MgAg2SiTe3S (No. 1) was studied in PET-OMat-S (machine-learned potential), where its lowest q = 0 optical phonon frequency ν_opt (minus sign if imaginary) equals 18.49 1/cm.
Within PET-OMat-S+D3(BJ) (machine-learned potential), Ba2ULi2S5 (No. 12) is found to have a lowest q = 0 optical phonon frequency ν_opt (minus sign if imaginary) of 57.64 1/cm.
HgSbP (No. 160) was studied in LDA, where its lowest q = 0 optical phonon frequency ν_opt (minus sign if imaginary) equals 38.70 1/cm.
Within HSE06, RhIn2 (No. 225) is found to have a lowest q = 0 optical phonon frequency ν_opt (minus sign if imaginary) of 143.3 1/cm.
A two-dimensional (2D) nanosheet of TiSSe was studied in SevenNet-l3i5 (machine-learned potential), where its lowest q = 0 optical phonon frequency ν_opt (minus sign if imaginary) equals 112.2 1/cm.
Within PET-OMAD-S+D3(BJ) (machine-learned potential), Bi2S2Se (No. 166) is found to have a lowest q = 0 optical phonon frequency ν_opt (minus sign if imaginary) of 46.26 1/cm.
PdNiSi2 (P4mm) was studied in SevenNet-l3i5 (machine-learned potential) (remark: doubtful: it relaxed to a cell whose proportions differ from the given one's by over 8%), where its lowest q = 0 optical phonon frequency ν_opt (minus sign if imaginary) equals 150.1 1/cm.
Within SevenNet-0 (machine-learned potential), HfTiMo2Si8 (No. 3) is found to have a lowest q = 0 optical phonon frequency ν_opt (minus sign if imaginary) of 71.69 1/cm.
LaCuAl4Ge2 (No. 166) was studied in PBEsol, where its lowest q = 0 optical phonon frequency ν_opt (minus sign if imaginary) equals 64.93 1/cm.
Within PET-MAD-S 1.6 (machine-learned potential), Hf4Ru5Zn (No. 123) is found to have a lowest q = 0 optical phonon frequency ν_opt (minus sign if imaginary) of 47.76 1/cm.
HfZrTi2Fe2Ru2 (No. 115) was studied in SevenNet-l3i5 (machine-learned potential), where its lowest q = 0 optical phonon frequency ν_opt (minus sign if imaginary) equals 85.56 1/cm.
Ir4Hg3Si (I4/mmm) was studied in PBEsol, where its lowest q = 0 optical phonon frequency ν_opt (minus sign if imaginary) equals 33.00 1/cm.